tetragonal TaNbRu2 (P4/mmm) by DFT (LDA) -> density of states N(E) averaged over approximately E_F ± 0.2 eV 0.828 states/eV per atom, average v_F 4.236 10⁵ m/s
NiAu2CuSn2 (Immm) by DFT-r2SCAN -> density of states N(E) averaged over approximately E_F ± 0.2 eV 0.414 states/eV per atom
orthorhombic W2CuPt (Pmmm) by DFT-PBEsol -> density of states N(E) averaged over approximately E_F ± 0.2 eV 0.537 states/eV per atom, average v_F 4.919 10⁵ m/s, Voigt–Reuss–Hill shear modulus 89.48 GPa, VRH Young's modulus 243.0 GPa, Drude plasma energy ħω_p averaged over directions 5.800 eV, direction-averaged ρλ 9.750 10⁻¹⁶ Ω m²
TiTaNbAl5 (P4/mmm) by AM05 -> density of states N(E) averaged over approximately E_F ± 0.2 eV 0.352 states/eV per atom